Within DFT (r2SCAN), K₃NS₂O₆·H₂O (010) (P1̄, triclinic) (terminated by OH over O) is found to have an occupied surface-state energy referenced to the valence band top of 0.27 eV and an isotropic surface stress f (tensile positive) of 0.3 N/m.
Within r²SCAN+rVV10, the (210) surface of barium gallium aluminum selenide BaGaAlSe₄ (P4/nbm, tetragonal) (terminated by BaSe (out of BaGaAlSe₂) over Se, GaAlSe (out of BaGaAlSe₂) and Se) is found to have an occupied surface-state energy referenced to the valence band top of 0.10 eV and an isotropic surface stress f (tensile positive) of 0.1 N/m.
The (120) surface of gallium tin oxide Ga₂SnO₄ (Ama2, orthorhombic) (terminated by a half-occupied layer of O over O and Ga) was studied in DFT (r2SCAN), where its occupied surface-state energy referenced to the valence band top equals 0.99 eV, its energy of the lowest unoccupied surface state below the CBM equals 0.67 eV and its isotropic surface stress f (tensile positive) equals -0.9 N/m.
ZrCuSiAs-type LaZnAsO (101) (terminated by As over ZnO) was studied in DFT (r2SCAN), where its occupied surface-state energy referenced to the valence band top equals 0.13 eV and its isotropic surface stress f (tensile positive) equals 0.9 N/m.
Within DFT (r2SCAN), the (001) surface of La2CuO4 (Cmce) (ending in half a plane of O over O) is found to have an occupied surface-state energy referenced to the valence band top of 0.13 eV, an energy of the lowest unoccupied surface state below the CBM of 0.32 eV and an isotropic surface stress f (tensile positive) of 1.0 N/m.
Within DFT (r2SCAN), the (100) surface of bismuth tungsten oxide Bi₂W₂O₉ (Pbcn, orthorhombic) (terminated by a half-occupied layer of O over O and W) is found to have an occupied surface-state energy referenced to the valence band top of 0.12 eV, an energy of the lowest unoccupied surface state below the CBM of 0.60 eV and an isotropic surface stress f (tensile positive) of 1.7 N/m.
Within r²SCAN+rVV10, C₈H₁₆FeN₄Na₂O₄S₂ (100) (P2₁/c, monoclinic) (terminated by a half-occupied layer of Na over 2 H) is found to have an occupied surface-state energy referenced to the valence band top of 0.15 eV and an isotropic surface stress f (tensile positive) of 0.4 N/m.
The (011) surface of SrP2O6 (P21/c) (ending in O over PO2) was studied in DFT (r2SCAN), where its occupied surface-state energy referenced to the valence band top equals 1.31 eV, its energy of the lowest unoccupied surface state below the CBM equals 0.38 eV and its isotropic surface stress f (tensile positive) equals 0.5 N/m.
K₂SnCl₄·H₂O (001) (Pnma, orthorhombic) (terminated by a half-occupied layer of Cl over H (out of HO), Sn, O (out of HO), H, a half-occupied layer of Cl, 2 K, 2 Cl, 2 Cl, 2 K, 2 Cl, H, HO, Sn, Sn, HO, H, 2 Cl and 2 K) was studied in DFT (r2SCAN), where its occupied surface-state energy referenced to the valence band top equals 0.46 eV, its energy of the lowest unoccupied surface state below the CBM equals 0.22 eV and its isotropic surface stress f (tensile positive) equals 0.0 N/m.
Within DFT (r2SCAN), the (011̄2) surface of tellurium(VI) oxide (TeO₃) (R3̄c, rhombohedral) (terminated by a half-occupied layer of O over O and Te) is found to have an occupied surface-state energy referenced to the valence band top of 1.29 eV and an isotropic surface stress f (tensile positive) of -0.1 N/m.
The (010) surface of cadmium zinc sulfide CdZnS₂ (Pmc2₁, orthorhombic) (terminated by S over Zn) was studied in DFT (r2SCAN), where its occupied surface-state energy referenced to the valence band top equals 0.22 eV and its isotropic surface stress f (tensile positive) equals 0.1 N/m.
The (114) surface of hafnium zirconate (HfZrO₄) (I4₁/a, tetragonal) (terminated by a half-occupied layer of O over a half-occupied layer of O and HfZr) was studied in DFT (r2SCAN), where its occupied surface-state energy referenced to the valence band top equals 1.06 eV and its isotropic surface stress f (tensile positive) equals 4.2 N/m.